Simulation summary

tetragonal NiTiSi4 [P4/mmm], biaxial ε∥ = +0.8%, (100) plane; r²SCAN+rVV10; density of states within about 0.2 eV of the Fermi level 0.351 states/eV per atom; Drude plasma energy (mean over directions) 4.017 eV; resistivity times mean free path, ρλ (mean over directions) 16.17 10⁻¹⁶ Ω m²; energy relative to the unstrained cell 1.712 meV/atom; mean in-plane stress, positive in tension 2.416 GPa
tetragonal CuAu2SbSe4 [I-42m]; r2SCAN; density of states within about 0.2 eV of the Fermi level 0.428 states/eV per atom
tetragonal PtMo2W [P4/mmm]; AM05; density of states within about 0.2 eV of the Fermi level 0.807 states/eV per atom; mean Fermi velocity 6.029 10⁵ m/s
SnGe [R-3m], -2% biaxial strain in the (0001) plane; r2SCAN; density of states within about 0.2 eV of the Fermi level 0.155 states/eV per atom; mean Fermi velocity 5.652 10⁵ m/s; energy relative to the unstrained cell 8.089 meV/atom; mean in-plane stress, positive in tension -2.164 GPa
ZrGa2-type Al2Ti, under +2.25% shear between [100] and [001]; PBEsol; density of states within about 0.2 eV of the Fermi level 0.443 states/eV per atom; energy relative to the unstrained cell 2.493 meV/atom; shear stress 2.291 GPa
tetragonal Pt4Cu [I4/m], biaxial ε∥ = -0.8%, (001) plane; HSE06; density of states within about 0.2 eV of the Fermi level 0.726 states/eV per atom; energy relative to the unstrained cell 1.155 meV/atom; mean in-plane stress, positive in tension -1.227 GPa
orthorhombic Cu2NiSc3 [Cmmm], biaxial ε∥ = +3%, (001) plane; r²SCAN+rVV10; density of states within about 0.2 eV of the Fermi level 0.656 states/eV per atom; mean in-plane stress, positive in tension 4.464 GPa
orthorhombic Au4LaCa [Imm2]; HISS; density of states within about 0.2 eV of the Fermi level 0.485 states/eV per atom
hexagonal Zn3Ni2CoZr3 [P-62m]; PBEsol+SOC; density of states within about 0.2 eV of the Fermi level 0.876 states/eV per atom; largest spin moment on one atom 0.000 μB
tetragonal Ni2TiZrGe4 [P4mm]; LDA; density of states within about 0.2 eV of the Fermi level 0.704 states/eV per atom
tetragonal PtRh2LuB [P4/mmm]; PBEsol+U; density of states within about 0.2 eV of the Fermi level 0.058 states/eV per atom
tetragonal AlMnV [I4mm]; LAK; density of states within about 0.2 eV of the Fermi level 0.887 states/eV per atom; mean Fermi velocity 2.589 10⁵ m/s
tetragonal Zn2Co3V [P4/mmm]; LDA; density of states within about 0.2 eV of the Fermi level 0.595 states/eV per atom
tetragonal GaMn2AgTe4 [I-42m]; PBEsol+SOC (remark: not the ground state); density of states within about 0.2 eV of the Fermi level 0.122 states/eV per atom; largest spin moment on one atom 4.238 μB; largest orbital moment on one atom, in size 0.030 μB
orthorhombic AgSrO2 [Cmmm]; SG4; density of states within about 0.2 eV of the Fermi level 0.179 states/eV per atom
cubic GaAgSc2 [Fm-3m]; OFR2 (remark: doubtful: the average over energy may be far from the value at the Fermi level itself, and can even change the other way); density of states within about 0.2 eV of the Fermi level 0.676 states/eV per atom
monoclinic Hg2Sn2STe2Se [Pm]; rVV10; density of states within about 0.2 eV of the Fermi level 0.385 states/eV per atom
cubic Y3Si [Pm-3m]; PBEsol; density of states within about 0.2 eV of the Fermi level 1.189 states/eV per atom; mean Fermi velocity 3.397 10⁵ m/s; Drude plasma energy (mean over directions) 4.402 eV; resistivity times mean free path, ρλ (mean over directions) 10.25 10⁻¹⁶ Ω m²
trigonal Ga3AsSb2 [P3m1], pressurized to 6 GPa; r2SCAN; density of states within about 0.2 eV of the Fermi level 0.014 states/eV per atom
trigonal Mo4Si2CN [P-3m1], same cell size and shape as Ti4Si2CN; r2SCAN; density of states within about 0.2 eV of the Fermi level 0.846 states/eV per atom
Ca2Pd2Cu [Immm]; r2SCAN; density of states within about 0.2 eV of the Fermi level 0.317 states/eV per atom; Drude plasma energy (mean over directions) 4.730 eV; resistivity times mean free path, ρλ (mean over directions) 16.86 10⁻¹⁶ Ω m²
tetragonal AlGaIr2 [P4/mmm]; LDA; density of states within about 0.2 eV of the Fermi level 0.397 states/eV per atom; mean Fermi velocity 3.423 10⁵ m/s; shear modulus (Hill average) 68.35 GPa; Young's modulus (Hill average) 188.7 GPa; elastic constant C11 306.5 GPa; elastic constant C12 241.9 GPa
Zr2WMo3 [R-3m]; r2SCAN; density of states within about 0.2 eV of the Fermi level 0.497 states/eV per atom; Drude plasma energy (mean over directions) 5.012 eV; Drude plasma energy (in the basal plane) 5.073 eV; Drude plasma energy (along c) 4.888 eV; resistivity times mean free path, ρλ (mean over directions) 12.46 10⁻¹⁶ Ω m²; resistivity times mean free path, ρλ (in the basal plane) 12.11 10⁻¹⁶ Ω m²
tetragonal YLa2Sc [I-4m2]; PBEsol (remark: doubtful: the average over energy may be far from the value at the Fermi level itself, and can even change the other way); density of states within about 0.2 eV of the Fermi level 1.793 states/eV per atom